Computed values

La3Ta2P2N4 (I4/mmm) by r²SCAN → heat of formation -1.55 eV atom⁻¹